First-principles data

According to RPBE//rev-vdW-DF2, the reaction CH3CH2OH* + Cl* → CH3CH2O* + HCl* on Mo(110) (remark: not checked against measurements) has a reaction energy (each species adsorbed separately) of 0.86 eV.
According to r2SCAN+rVV10, the reaction MoCl5 → MoCl4* + Cl* at a full inhibitor layer of diethyl sulfide (bound by Et2S → C2H5S* + C2H5*; 2.7 per nm²), less one molecule per cell, on clean (110) facet of W (A = 1.48 nm² per cell) (remark: not checked against measurements; the inhibitors move aside, over an unknown barrier) has a reaction energy (from the separated reactants to the adsorbed products) of -5.61 eV.
At the r2SCAN+rVV10//rev-vdW-DF2 level, dissociation of H from adsorbed SiH3OC(CH3)(CHC(CH3)(O)), leaving SiH2OC(CH3)(CHC(CH3)(O))* with H* also adsorbed, at Ni(111) (remark: not checked against measurements; a lower, chelated state may have been missed) shows a reaction energy (each species adsorbed separately) of -2.71 eV.
At the optB88-vdW//r2SCAN+rVV10 level, the reaction Ru(EtCp)2 → C14H17Ru* + H* (by C-H scission; Ru(EtCp)2 = bis(ethylcyclopentadienyl)ruthenium) at a full inhibitor layer of butanoic acid (bound by nPrCOOH → C4H7O2* + ½ H2; 6.3 per nm²), less one molecule per cell, on clean (0001) facet of Ru (A = 1.57 nm² per cell) (remark: not checked against measurements; the inhibitors move aside, over an unknown barrier) shows a reaction energy (from the separated reactants to the adsorbed products) of 1.27 eV.
At the r2SCAN+rVV10//rev-vdW-DF2 level, the reaction Mo((CH3)3CN)2(N(CH3)2)2(NH2)* → Mo((CH3)3CN)2(HN(CH3)2)(N(CH3)2)(NH)* on Mo/N-terminated β-Mo2N(001) (remark: this method puts whole depositions too far uphill) shows a reaction energy (each species adsorbed separately) of 0.20 eV.
According to r2SCAN+rVV10, the reaction Cl* + H* → HCl(g) (recombinative desorption) at two neighbouring rebonded atoms at a step's foot (Ge-Cl and Ge-H) on otherwise Cl-saturated Si(001)(2×1) containing rebonded SB steps (A = 4.73 nm² per surface cell) (remark: not checked against measurements; a state with two lone dangling bonds may have a lower, spin-polarized form) has a reaction energy (to the separated products) of 2.31 eV, a reaction energy (to the adsorbed products, before desorption) of 1.88 eV and a desorption energy of the gaseous product of 0.43 eV.
According to rev-vdW-DF2//r2SCAN+rVV10, the reaction N-H* + SiMe2(nOct)(NMe2) → N-SiMe2(nOct)* + HNMe2 (SiMe2(nOct)(NMe2) = (dimethylamino)dimethyl(octyl)silane) on a-Si3N4 with 4.3 NH2/nm² and 4.3 NH/nm² (A = 2.33 nm² per cell) (remark: not checked against measurements; its edge-sharing tetrahedra may be unusually reactive; one patch of a glass that a learned potential made; the slab has a lower form) has a reaction energy (from the separated reactants to the adsorbed products) of -1.23 eV, a reaction energy (from the separated reactants to the separated products) of -0.75 eV and a desorption energy of the gaseous product of 0.48 eV.
At the ωB97M-V//r2SCAN+rVV10 level, the reaction [C6H4N3]* + MoO2Cl2 → Cl* + [C6H4N3]MoO2Cl at a full inhibitor layer of benzotriazole (bound by benzotriazole + OH* → C6H4N3* + H2O; 2.1 per nm²), less one molecule per cell, on amorphous SiO2 with 4.1 OH per nm² (1.45 nm² cell) (remark: not checked against measurements; one patch of a glass that a learned potential made; the reference layer relaxed to a lower form; the slab has a lower form) shows a reaction energy (from the separated reactants to the adsorbed products) of -0.29 eV.
At the r2SCAN+rVV10//rev-vdW-DF2 level, the Al(CH3)3Cl + Rh(CO)2 → Al(CH3)2Cl + Rh(CH3)(CO)2 reaction with all species adsorbed on Al/Rh-terminated RhAl(110) (remark: this method puts whole depositions too far uphill; a pose with a barely broken bond is lower) shows a reaction energy (each species adsorbed separately) of -0.25 eV.
At the RPBE//rev-vdW-DF2 level, IrCl3(a) + Si(CH3)3(a) → IrCl2(a) + SiCl(CH3)3(a) on an Ir(111) surface (remark: this method puts whole depositions too far uphill; a bond is so stretched that an adsorbate may be little more than its pieces) shows a reaction energy (each species adsorbed separately) of -0.01 eV.
According to RPBE//r2SCAN+rVV10, the etch step (*Si)2(*SiF)Si• + HF(g) → (*Si)2(*SiF)SiF + H(g) (the dangling bond taking F from HF) on Si(100)-(2×1), with one F on each dimer atom (1.18 nm² cell) (remark: not checked against measurements) has a reaction energy (from the separated reactants to the separated products) of 0.48 eV.
At the rev-vdW-DF2 level, Ru(C2H5)Cl(CO)3* → RuCl(CO)3* + C2H5* on Al-terminated RuAl(100) (remark: this method puts whole depositions too far uphill) shows a reaction energy (each species adsorbed separately) of -0.80 eV.
At the optB88-vdW//r2SCAN+rVV10 level, the reaction RuO4 → RuO4* (between the inhibitors) at a full inhibitor layer of benzotriazole (bound by benzotriazole → C6H4N3* + ½ H2; 4.7 per nm²) on clean (111) facet of Cu (A = 1.48 nm² per cell) (remark: not checked against measurements; the inhibitors move aside, over an unknown barrier) shows a reaction energy (from the separated reactants to the adsorbed products) of -2.02 eV.
According to optB88-vdW//r2SCAN+rVV10, the reaction O-H* + WCl5 → O-WCl4* + HCl at a full inhibitor layer of acetic acid (bound by AcOH + OH* → C2H3O2* + H2O; 5.4 per nm²) on amorphous Al2O3 with 7.2 OH per nm² (1.11 nm² cell) (remark: not checked against measurements; a surface atom is drawn up, over an unknown barrier; one patch of a glass that a learned potential made; other bonds change too; the reference layer relaxed to a lower form; the slab has a lower form) has a reaction energy (from the separated reactants to the separated products) of 0.75 eV.
At the HSE06-D3(BJ)//r2SCAN+rVV10 level, the etch step *OH + *OH → *O + H2O(g) (H2O forming from OH and a neighbouring OH; once the site has reacted with 2 HBr) on bare (-111) surface of monoclinic ZrO2 (surface area of 1.33 nm² per cell) (remark: not checked against measurements; the initial surface may have a lower form) shows a reaction energy (to the separated products) of 2.64 eV and a reaction energy (to the adsorbed products, before desorption) of 0.95 eV.
According to rev-vdW-DF2, the reaction Hf(CH3NCH2)(N(CH3)2)* → Hf(N(CH3)2)* + CH3NCH2* on Hf/N-terminated HfN(100) (remark: this method puts whole depositions too far uphill; the program warned about an electronic state) has a reaction energy (each species adsorbed separately) of 1.39 eV.
According to optB88-vdW//rev-vdW-DF2, HCOOH* dissociation into HCO* and OH* on Rh(111) with 3.0 preadsorbed CH2CHCH2 per nm² (in-plane cell area 1.01 nm²) (remark: not checked against measurements) has a reaction energy (each species adsorbed separately) of -0.18 eV.
At the ωB97M-V//r2SCAN+rVV10 level, the reaction O-H* + HfCl4 → O-HfCl3* + HCl at a full inhibitor layer of butanethiol (bound by BuSH + OH* → C4H9S* + H2O; 3.1 per nm²), less one molecule per cell, on a-Ta2O5 (4.7 OH/nm²) (A = 1.27 nm² per cell) (remark: not checked against measurements; one patch of a glass that a learned potential made; the separated products may be too high; the slab has a lower form) shows a reaction energy (from the separated reactants to the separated products) of -0.83 eV.
According to rev-vdW-DF2//r2SCAN+rVV10, the reaction O-H* + HfCp(NMe2)3 → O-Hf(C5H5)(NMe2)2* + HNMe2 (HfCp(NMe2)3 = (cyclopentadienyl)tris(dimethylamido)hafnium) at a full inhibitor layer of aniline (bound by aniline + OH* → C6H6N* + H2O; 4.2 per nm²) on a-HfO2 (6.7 OH/nm²) (A = 1.19 nm² per cell) (remark: not checked against measurements; a surface atom is drawn up, over an unknown barrier; one patch of a glass that a learned potential made) has a reaction energy (from the separated reactants to the separated products) of 0.95 eV.
At the optB88-vdW//rev-vdW-DF2 level, the reaction SiH3Cl* → SiH2Cl* + H* on Si/Ti-terminated C54-TiSi2(131) (axes a < b < c) (remark: not checked against measurements) shows a reaction energy (each species adsorbed separately) of -0.20 eV.